DFT results

1. Cu3Na2P2Rb in #166, neutral native P interstitial, supercell size: 32 atoms, reference: pure elements: PBEsol energy of formation 1.7 eV
2. AtCs4O5 in #79, neutral O monovacancy (site 2 of 2), supercell size: 30 atoms, reference: pure elements: r2SCAN energy of formation 0.5 eV
3. BaCuSi in #198, neutral Si on the Cu site, supercell size: 24 atoms, reference: pure elements: HSE06 (remark: doubtful: it includes the strain energy of another functional's geometry) energy of formation -0.2 eV
4. AgO5Se2 in #2, neutral O monovacancy (site 5 of 5), supercell size: 32 atoms, reference: pure elements: HSE06+D3(BJ) (remark: doubtful: it includes the strain energy of another functional's geometry) energy of formation 0.8 eV
5. Rb2Zn2OS2 in C2/m, neutral O vacancy, 28-atom cell, from the pure elements: r2SCAN energy of formation 4.3 eV
6. C6Cs2FeMgN6 in #225, neutral N monovacancy, supercell size: 32 atoms, reference: pure elements: WC (remark: doubtful: it includes the strain energy of another functional's geometry) energy of formation 5.2 eV
7. Al3Ga5N4P4 in #6, neutral P monovacancy (site 4 of 4), supercell size: 32 atoms, reference: pure elements: MACE-MPA-0 (machine-learned potential) energy of formation 1.4 eV
8. AlCu7Y2 in #115, neutral Cu on the Al site, supercell size: 40 atoms, reference: pure elements: PBEsol energy of formation 0.9 eV
9. HfMoN6Ti4 in #12, neutral Hf on the Ti site (site 2 of 2), supercell size: 36 atoms, reference: pure elements: r2SCAN (remark: doubtful) energy of formation 0.1 eV
10. N2SiZn in #160, neutral native Si interstitial, supercell size: 28 atoms, reference: pure elements: LDA (remark: doubtful: it includes the strain energy of another functional's geometry) energy of formation 3.1 eV
11. Te6VZr2, neutral Te monovacancy (next to 3 Zr) in a sheet, supercell size: 27 atoms, reference: pure elements: PBEsol energy of formation 2.1 eV
12. Sc5S7 in C2/m, neutral S vacancy (site 4 of 4), 36-atom cell, Sc-rich: PBEsol energy of formation 0.3 eV
13. CdGaInO4 in #8, neutral Cd monovacancy, supercell size: 28 atoms, reference: pure elements: SevenNet-0 (machine-learned potential) energy of formation 4.5 eV
14. O5V2 in #9, neutral O monovacancy (site 3 of 5), 28-atom simulation cell, V-rich chemical potentials: SCAN+rVV10 (remark: doubtful: it includes the strain energy of another functional's geometry) energy of formation -0.1 eV
15. Au6Ba2Sr in #162, neutral Sr on the Ba site, supercell size: 27 atoms, reference: pure elements: mBEEF (remark: doubtful: it includes the strain energy of another functional's geometry) energy of formation 0.1 eV
16. ORb2 in #166, neutral H interstitial, 24-atom simulation cell, Rb-rich chemical potentials: HSE06 (remark: doubtful: it includes the strain energy of another functional's geometry) energy of formation -1.2 eV